Computed values

| crystal | space group | functional | result |
|---|---|---|---|
| Rb3Na2PuF9 | P-3m1 | r2SCAN+U | electrons per atom (filled shells, F 2p) 5.6; band centre from the valence band top (filled shells, F 2p) -2.32 eV |
| C13H11CuN3O2S | P-1 | r2SCAN+rVV10 | mean Bader basin volume (Cu) 10.5 Å³; mean Bader basin volume (C) 10.1 Å³; mean Bader basin volume (O) 17.4 Å³; mean Bader basin volume (N) 15.3 Å³; mean Bader basin volume (H) 4.9 Å³; mean Bader basin volume (S) 29.4 Å³ |
| Mg4Au3 | R-3m | r²SCAN | permittivity at 633 nm (ε1) -17; permittivity at 633 nm (ε2) 20 |
| C6H14AgClN2O4 | P21/m | r2SCAN+rVV10 | nearest neighbours (N–H) 1.02 Å; nearest neighbours (C–H) 1.09 Å; nearest neighbours (O–Cl) 1.45 Å; nearest neighbours (Ag–N) 2.15 Å |